Computed values

| Crystal | System | Theory | Remark | Surface density of contacts between the film's O and the electrode's W [per nm²] | Length of the shortest contact between oxygen in the film and tungsten in the electrode [angstrom] | Mean contact distance d(O_film–W_electrode) [angstrom] | Surface density of contacts between the film's F and the electrode's W [per nm²] | Length of the shortest contact between fluorine in the film and tungsten in the electrode [angstrom] | Mean contact distance d(F_film–W_electrode) [angstrom] |
|---|---|---|---|---|---|---|---|---|---|
| ferroelectric o-phase (Pca21) ZrO2 (001) layer between two grounded W (110) contacts | 8 cation planes thick, bcc W strained to fit the film, abrupt single-domain model, polarization counted from cubic fluorite, with 1/2 O removed and 1/2 F added for each outermost cation at its top interface, polarized toward the top interface, at the interface that the polarization points toward | r²SCAN+rVV10 | not checked against measurements | 5.0 | 2.06 | 2.15 | 3.8 | 2.20 | 2.27 |